DFT results

Mg2Cd2ZnHgO6 in Cm was studied in r²SCAN, where its mixing enthalpy with respect to Cm MgCdZnO₃ and Cm MgCdHgO₃ equals 4.965 meV per atom.